First-principles data

When one palladium adatom on unsupported graphene with a 555–777 reconstructed divacancy (at the site where it adsorbs) is calculated with r2SCAN+rVV10 (remark: the spin state depends on the k-mesh), the Hirshfeld moment of Pd is 0.00 μB and the net spin moment is 0 μB.